First-principles data

* (100)-oriented LaPtPdGa2 surface (P4/nmm, tetragonal), 4.3 Å film: r2SCAN (remark: doubtful) density of states within about 0.2 eV of the Fermi level 0.557 states/eV per atom
* AuAl (Pnma, orthorhombic): LDA density of states within about 0.2 eV of the Fermi level 0.229 states/eV per atom
* Y3AgAl3Ge2 (P-62m): OFR2 density of states within about 0.2 eV of the Fermi level 0.442 states/eV per atom
* CuZn3Ga (Cmcm, orthorhombic): LDA density of states within about 0.2 eV of the Fermi level 0.206 states/eV per atom
* (101)-oriented Ni4AgAl5 surface (P4/mmm, tetragonal), 11.3 Å film: PBEsol density of states within about 0.2 eV of the Fermi level 0.452 states/eV per atom
* (11-20)-oriented VPdS2 surface (P-6m2, hexagonal), 6.1 Å film: HSE06 density of states within about 0.2 eV of the Fermi level 0.316 states/eV per atom
* (11-20)-oriented BaMgAuZn surface (R3m, rhombohedral), 7.0 Å film: r2SCAN+SOC (remark: doubtful) density of states within about 0.2 eV of the Fermi level 0.601 states/eV per atom
* (100)-oriented YNiSiN surface (P4/nmm, tetragonal), 7.2 Å film: r2SCAN+rVV10 density of states within about 0.2 eV of the Fermi level 0.549 states/eV per atom
* (110)-oriented Hf2RuRh surface (Fm-3m, cubic), 4.6 Å film: BEEF-vdW (remark: doubtful) density of states within about 0.2 eV of the Fermi level 0.690 states/eV per atom
* Co5CuGa4 (P4/mmm), (110) surface, 8.0 Å film: BEEF-vdW density of states within about 0.2 eV of the Fermi level 0.982 states/eV per atom, spin polarisation near the Fermi level -48.93 %, largest spin moment on one atom 1.406 μB
* (110)-oriented Ca4YSe5 surface (I4/m, tetragonal), 13.0 Å film: LDA density of states within about 0.2 eV of the Fermi level 0.262 states/eV per atom
* Sc4PdGa3 (P4/mmm), (110) surface, 9.4 Å film: HSE06 density of states within about 0.2 eV of the Fermi level 0.527 states/eV per atom
* (10-10)-oriented Y3RhIn2Al3 surface (P-62m, hexagonal), 6.2 Å film: r2SCAN (remark: doubtful) density of states within about 0.2 eV of the Fermi level 0.898 states/eV per atom
* Sc2HfNiCu2Al3 (Amm2): optB86b-vdW density of states within about 0.2 eV of the Fermi level 0.529 states/eV per atom
* (010)-oriented La4GeP2 surface (Cmcm, orthorhombic), 13.7 Å film: PBEsol density of states within about 0.2 eV of the Fermi level 0.720 states/eV per atom
* TaNbMoMn (F-43m), (110) surface, 8.8 Å film: r2SCAN density of states within about 0.2 eV of the Fermi level 0.865 states/eV per atom
* (110)-oriented Co4Ga3Ge surface (P4/mmm, tetragonal), 4.0 Å film: HSE06 density of states within about 0.2 eV of the Fermi level 0.136 states/eV per atom, spin polarisation near the Fermi level 62.64 %, largest spin moment on one atom 1.790 μB
* (010)-oriented MgIn2 surface (Cm, monoclinic), 10.0 Å film: PBEsol (remark: doubtful) density of states within about 0.2 eV of the Fermi level 0.400 states/eV per atom
* (110)-oriented Mg4MnPd5 surface (P4/mmm, tetragonal), 6.4 Å film: r2SCAN (remark: not the ground state; doubtful) density of states within about 0.2 eV of the Fermi level 0.470 states/eV per atom
* Nb4V2C3 (P31m), (10-10) surface, 18.2 Å film: r2SCAN density of states within about 0.2 eV of the Fermi level 0.537 states/eV per atom
* (010)-oriented InGa2N2As surface (Imm2, orthorhombic), 7.3 Å film: vdW-DF-cx density of states within about 0.2 eV of the Fermi level 0.231 states/eV per atom
* Sb4Se3Te3 (Immm), (010) surface, 6.0 Å film: HISS (remark: doubtful) density of states within about 0.2 eV of the Fermi level 0.566 states/eV per atom
* Ca4Al2N, (110) slab, about 8 Å thick (on the ordered crystal's own axes), with Mg for the outermost Ca: PBEsol density of states within about 0.2 eV of the Fermi level 0.547 states/eV per atom
* Sc4GaC2Sb (P-6m2), (11-20) surface, 5.0 Å film: HSE06 density of states within about 0.2 eV of the Fermi level 0.226 states/eV per atom
* Hf3C2 (R-3m, rhombohedral): HISS density of states within about 0.2 eV of the Fermi level 0.412 states/eV per atom
* (110)-oriented Mg5Hf3 surface (P4/mmm, tetragonal), 6.6 Å film: MS0 density of states within about 0.2 eV of the Fermi level 0.923 states/eV per atom
* (010)-oriented Ca3Pt4Si2 surface (C2/m, monoclinic), 8.5 Å film: PBEsol density of states within about 0.2 eV of the Fermi level 0.504 states/eV per atom
* Sr4Ca3 (I4/mmm), (101) surface, 9.1 Å film: r2SCAN+SOC density of states within about 0.2 eV of the Fermi level 1.402 states/eV per atom
* (100)-oriented SrTaIr2Al surface (I-4m2, tetragonal), 4.2 Å film: r2SCAN density of states within about 0.2 eV of the Fermi level 0.697 states/eV per atom
* (100)-oriented Rh3GeBi2 surface (Cmc21, orthorhombic), 11.6 Å film: r2SCAN density of states within about 0.2 eV of the Fermi level 0.642 states/eV per atom
* (110)-oriented VPt4 surface (I4/m, tetragonal), 8.7 Å film: AM05 density of states within about 0.2 eV of the Fermi level 1.179 states/eV per atom
* Sc5Ru4Rh (P4/mmm), (110) surface, 6.7 Å film: r2SCAN density of states within about 0.2 eV of the Fermi level 0.940 states/eV per atom